{"compound": "Ga4In3ZnBa2", "space_group": "#115", "method": "DFT-r2SCAN", "mean Bader basin volume (Ba) [Å³]": 27.8, "mean Bader basin volume (Zn) [Å³]": 21.1, "mean Bader basin volume (In) [Å³]": 26.6, "mean Bader basin volume (Ga) [Å³]": 23.9}